Simulation summary

rev-vdW-DF2 gives the reaction SiCl* → Cl* + Si* on Si-terminated MnP-type RhSi(011) (axes b < a < c) a transition-state Si–Cl bond length for the bond being broken of 2.31 Å, an abs(ν_imag) at the TS, rigid slab of 84 cm⁻¹, a net Bader charge on the adsorbate in the activated complex of 0.14 e and an E_ZPE(TS) − E_ZPE(IS) of -0.01 eV.

ωB97M-V//ωB97X-D3(BJ) predicts that the reaction HCOOH(g) → HOCH(g) + O(g) (parent molecule: formic acid) (remark: not checked against measurements) has a BDE at 0 K of 7.51 eV.

ωB97M-V/SMD//B3LYP-D4 predicts that Cl⁻ attack on a TaO(OH)2-OTaO(OH)2 cluster representing Ta2O5 with Ta–O bond rupture in aqueous medium (microsolvated by 3 extra waters, 1 mol/L etchant, metal binds the entering ligand first) (remark: this method missed its lab check; the metal has fewer neighbors than in many solids, so may react far more easily than its film; the metal may hold too few waters; ωB97M-V's barriers on metals are below measured ones; forms with a further bridge, which can be much lower, were left out) has a gas-phase ΔEel part of the activation Gibbs energy at 25 °C of 45.8 kJ/mol, a ΔΔG‡_solv (continuum model, 25 °C) of 15.4 kJ/mol, a ΔZPE term of the free-energy barrier ΔG‡ at 25 °C of 1.9 kJ/mol, a thermal contribution to the activation enthalpy (excluding zero-point energy) at 25 °C of -2.7 kJ/mol and a −TΔ‡S (25 °C) of 3.3 kJ/mol.

r²SCAN+rVV10 predicts that the reaction OH* + EtSH → SEt* + H2O (surface group's replacement) on hydroxylated monoclinic HfO2(-111) with 2.3 terminal and 2.3 bridging OH/nm² (1.31 nm² supercell) (remark: not checked against measurements; the barrier may be largely the molecule's release from another site) has a barrier height referenced to the adsorbed state of 0.33 eV, a saddle-point energy relative to the separated reactants of -0.79 eV, a reverse activation barrier measured from the adsorbed final state of 0.25 eV and an overall kinetic barrier for reaction and desorption (largest cumulative climb between any state and a later one) of 1.20 eV.

CCSD(T)//ωB97X-D3(BJ) gives dissociative electron attachment to gas-phase TiH2Cl yielding H⁻ and TiHCl (remark: not checked against measurements) a thermochemical threshold Eth(0 K) of 1.90 eV.

PBEsol on HSE06 geometries gives the model's 2 O atoms bonded to two Ga and one Hf in the amorphous InGa3Zn2O8 in a stack of amorphous HfO2 on amorphous InGa3Zn2O8 (remark: atoms' shifts narrowly missed their lab check; one small model of the interface) an average O 1s binding-energy shift in the initial-state approximation, referenced to the mean of the oxygen atoms inside the amorphous InGa3Zn2O8 of -0.24 eV, a minimum initial-state ΔBE(O 1s) vs. mean line in the a-InGa3Zn2O8 interior of -0.29 eV and an upper end of the range of initial-state O 1s binding-energy shifts from the average line inside the a-InGa3Zn2O8 of -0.18 eV.

optB88-vdW//rev-vdW-DF2 gives I2 on the Si-terminated (10-12) surface of NbSi2 (remark: the same calculation in rev-vdW-DF2 missed its lab check on binding energies; some starts fell apart, so it may be short-lived) a Gibbs adsorption energy within the harmonic approximation at 200 °C and 10 Pa of 0.38 eV, a Gibbs adsorption energy within the harmonic approximation at 300 °C and 10 Pa of 0.61 eV and a Gibbs adsorption energy within the harmonic approximation at 400 °C and 10 Pa of 0.83 eV.

ωB97M-V/C-PCM//B3LYP-D4 predicts that the cleavage of the Ga–P bond by HF in water for the Ga(OH)2(H2O)-PH2 cluster model of GaP (microsolvated by 6 extra waters, 1 mol/L etchant, metal binds the entering ligand first) (remark: this method missed its lab check; includes the metal's uptake of water; the metal may hold too few waters) has a free energy of the pre-reaction complex with respect to the isolated reactants at 25 °C of -23.3 kJ/mol, a Gibbs free energy of the first transition state (Ga-F bond formation) relative to the separated reactants at 25 °C of 2.0 kJ/mol, a Gibbs free energy of the first intermediate (bond intact, new non-water ligand on the metal) relative to the separated reactants at 25 °C of -39.7 kJ/mol, a free energy at 25 °C of the second activated complex (2 hydrogen transfers) relative to the sum of the individual reactant free energies of 37.6 kJ/mol, a G(INT2) − G(separated reactants) at 25 °C (bond intact, new non-aqua ligand on the metal) of -25.7 kJ/mol and a free energy of the product complex with respect to the isolated reactants at 25 °C of -36.4 kJ/mol.

ωB97M-V/SMD//B3LYP-D4 predicts that the aqueous cleavage of the As-O bond of As(OH)2-OAs(OH)2 (a cluster model of the native oxide of a III-V compound of As) by OH⁻ (3 extra explicit H2O, [etchant] = 1 M, associative pathway) (remark: this method missed its lab check) has a relative electronic energy of the pre-reactive complex (separated reactants set to zero) of -81.1 kJ/mol, a TS1 electronic energy relative to the free reactants (As-O bond forms) of -33.6 kJ/mol, an electronic energy of INT (adduct) relative to infinitely separated reactants of -26.7 kJ/mol, an electronic energy of TS2 (As-O bond cleavage) relative to the separated reactants of -28.0 kJ/mol and a ΔEel(separated reactants → product complex) of -83.4 kJ/mol.

r²SCAN+rVV10 predicts that a free-standing (100) film of 6 cation layers cut from rutile (P42/mnm) TiO2 (at -2% biaxial strain, bare) (remark: not checked against measurements; these methods wrongly put other TiO2 phases below rutile) has an energy relative to the bulk rutile (P42/mnm) phase without strain of 348.4 meV per cation and an energy of the equally strained crystal that it was cut from relative to the bulk rutile (P42/mnm) phase without strain of 25.2 meV per cation.

ωB97M-V//ωB97X-D3(BJ) gives the gas-phase dissociation SiMe2(OMe) → SiMe2 + OCH3 (remark: not checked against measurements) a BDE at 0 K of 3.59 eV.

PBEsol + Boltzmann transport with a constant mean free path predicts that ScCuSi in Pnma (r2SCAN structure, axes b < a < c) (remark: not checked against measurements) has a transverse orbital magnetoresistance Δρ/ρ at Bλ = 100 T nm (averaged over three axes) of 2.5 %, a transverse orbital magnetoresistance Δρ/ρ at Bλ = 1000 T nm (averaged over three axes) of 56 %, an orbital magnetoresistance with field parallel to current (average of three axes, B times mean free path = 100 T nm) of 0.73 % and an orbital magnetoresistance with field parallel to current (average of three axes, B times mean free path = 1000 T nm) of 10 %.

r²SCAN gives self-trapped holes (a peroxide at charge +2) in amorphous In-Ga oxide (In:Ga = 3:1) (on atoms within a few Å of an O site at the top of the valence band, originally bonded to Ga at 1.81 Å, In at 2.08 Å, In at 2.09 Å, Fermi level at the conduction band minimum, against the perfect film) (remark: a learned potential made the glass; not checked against measurements, and a related check on crystals missed; one site in one model) a formation energy at charge +2 of 2.40 eV.

r²SCAN+rVV10 predicts that Hf0.5Zr0.5O2, tetragonal, S.G. P42/nmc, cation sites 3.12% Gd and 3.12% Ta (fully relaxed Hf15Zr15GdTaO64 supercell, one special quasi-random structure) (remark: the cell is held, and may deform if free) has a Born effective charge Z* of Gd (average) of 4.04 e, a Born effective charge Z* of Hf (average) of 5.33 e, a Born effective charge Z* of Zr (average) of 5.41 e, a Born effective charge Z* of Ta (average) of 6.12 e and a Born effective charge Z* of O (average) of -2.67 e.

harmonic transition-state theory on RPBE//rev-vdW-DF2 gives the CH3C(C)C(C)CH3* → 2 CH3CC* step on a slab of RuSi(110) (CsCl prototype) terminated by Ru/Si a base-10 logarithm of the forward reaction rate constant in s⁻¹ at 200 °C of -4.3, a base-10 logarithm of the forward reaction rate constant in s⁻¹ at 300 °C of -1.0, a base-10 logarithm of the forward reaction rate constant in s⁻¹ at 400 °C of 1.3 and a base-10 logarithm of the per-site reverse rate constant in s⁻¹ at 300 °C and unit coverages of 3.3.

r²SCAN+rVV10 gives an m-Hf0.5Zr0.5O2 (100) slab in vacuum (P21/c, 6 cation layers) (Hf/Zr in alternate layers, double-sided adsorption, 2 HF per side, cell area 27 Å²) (remark: not checked against measurements) a percent change in the distance between cation planes 1 and 2 with respect to the bulk (counting inward from each surface and averaging the two) of 0.3 %, a percent change in the distance between cation planes 2 and 3 with respect to the bulk (counting inward from each surface and averaging the two) of 0.0 % and a percent change in the distance between cation planes 3 and 4 with respect to the bulk (counting inward from each surface and averaging the two) of 0.0 %.

r²SCAN+rVV10 predicts that CF4 on partially silylated alpha-cristobalite SiO2(101) with 2.4 OSiMe3 and 2.4 OH per nm² (associative (non-dissociative) adsorption at 0.61 nm⁻²) (remark: one of several forms of this termination) has an E_def(surface) of 0.03 eV, a deformation energy of the adsorbate of 0.00 eV, an interaction energy of the deformed adsorbate and surface of -0.34 eV, an Ec^nl contribution to E_ads of -0.26 eV, a zero-point vibrational energy difference upon adsorption of 0.02 eV and a harmonic wavenumber of the highest-frequency adsorbate mode of 1243 cm⁻¹.

ωB97M-V//ωB97X-D3(BJ) predicts that the gas-phase dissociative ionization e⁻ + Si(SiMe3)F3 → SiF3⁺ + SiMe3 + 2 e⁻ (remark: not checked against measurements) has a thermochemical threshold Eth(0 K) of 12.84 eV.

HSE06 gives the antimony–vacancy pair (Sb_Si–V_Si) in c-Si (charge 0, spin 1/2, about Cs symmetry, nucleus: Si with 3 Si at 2.34 to 2.35 Å and 1 Sb at 2.59 Å, 6.02 Å from the atom with the most spin) (remark: the ground state is unsure) a site spin magnetisation (Voronoi-cell integration) of 0.038 electrons, a spin-up minus spin-down s occupation in the atom's PAW sphere of 0.002 electrons and a p-orbital spin population in the atom's PAW sphere of 0.015 electrons.

HSE06 on r²SCAN geometries gives an O atom (bonded to 3 In and 1 Zn; 2.21 Å from the defect) at an O vacancy (charge +2; the missing O was bonded to 2 In and 2 Zn; nearest metals In at 2.0 Å, Zn at 2.3 Å, Zn at 2.3 Å, In at 3.0 Å and Zn at 3.4 Å) in amorphous mixed oxide of indium, gallium and zinc in the atomic proportions 3:1:1 (remark: such values missed their lab check; a learned potential made the glass; includes a lasting rearrangement of the glass) a nuclear quadrupole coupling constant C_Q of ¹⁷O of -2.36 MHz.

r²SCAN gives Th at the coincidence interface of Ir(111) with Si-terminated 3C-SiC(111) (one solute atom per 0.77 nm², matched at 4:3 surface cells, rotated by 30°, SiC strained by 1.9% and 1.9%) (remark: not checked against measurements; an idealized interface, with no sites tried inside the SiC) a segregation energy at the most stable site, relative to a substitutional site in bulk Ir (negative = favorable segregation) of -1.76 eV.

r²SCAN predicts that an O atom (bonded to 1 Ga and 2 Zn; 3.35 Å from the defect) at interstitial H (charge -1; as a hydroxyl; nearest metals Zn at 2.6 Å, In at 2.6 Å, In at 2.7 Å, Ga at 3.0 Å and Ga at 3.1 Å) in amorphous mixed oxide of indium, gallium and zinc in the atomic proportions 1:3:2 (remark: not checked against measurements; a learned potential made the glass; metals trap two of the electrons, and in HSE06 such forms are almost never as stable as charge +1; without the cell's charged background, about 0.2 eV higher per unit of positive charge; with the core hole its sign may differ) has an initial-state O 1s core-level binding energy shift relative to the O average in the defect-free film of -0.22 eV and an initial-state O 1s core-level shift (CLS) from the same atom's binding energy in the pristine structure of -0.11 eV.

r²SCAN predicts that the aluminum–vacancy pair (Al_Ta–V_Ta) in body-centered cubic Ta (lowest-energy structure on the migration pathway) (remark: a rival form or path lies close; the same calculation in PBEsol missed its lab check) has a lowest principal value of the force dipole tensor (positive when it dilates the crystal) of -14.1 eV, an intermediate principal elastic dipole component (sign convention: positive = expansive) of -14.1 eV and a largest eigenvalue of the defect force-dipole tensor (positive when the defect expands the lattice) of -12.5 eV.

ωB97X-D3(BJ) predicts that gaseous AsOF2⁺ (singlet, cation of: difluorooxoarsenic) has a net Hirshfeld charge on the As atom of 1.11 e, a net Hirshfeld charge on the O atom of -0.12 e and a Hirshfeld partial charge on each fluorine atom of 0.01 e.